B1 indium mononitride; revPBE; longitudinal speed of sound in a polycrystal 5.790 km/s; transverse speed of sound in a polycrystal 3.350 km/s; elastic Debye temperature 467.8 K [observed: InN (wurtzite, P63mc): Debye temperature = 660 K (calorimetric, calorimetry)]